Simulation summary

When the reaction H(surface) + 1/2 Br2(g) → Br(surface) + 1/2 H2(g) on Ge(110), with one H on each top Ge atom, after replacing 4.4 H per nm² by Br (1.36 nm² cell) is calculated with r2SCAN+rVV10 (remark: this method missed its lab check on metals), the mean energy of reaction for building up this coverage from zero is -1.38 eV.

When the reaction HF(g) → HF(surface, split or whole) on fluorinated α-Al2O3(0001), with 15.3 bridging F per nm², after adsorbing 4.4 HF per nm² (1.37 nm² cell) is calculated with r2SCAN+rVV10 (remark: not checked against measurements; a rebuilt layer, which a real surface needn't reach), the mean energy of reaction for building up this coverage from zero is -0.82 eV and the average ΔE of reaction over the coverage range from 2.9 per nm² to the present coverage is -0.97 eV.

When the reaction S(g) → S(surface) on initially clean, unterminated 4H-SiC(11-20) after adsorbing 0.9 nm⁻² of S (1.07 nm² cell) is calculated with rev-vdW-DF2//r2SCAN+rVV10 (remark: r2SCAN+rVV10 missed its lab check on metals), the mean energy of reaction for building up this coverage from zero is -4.65 eV.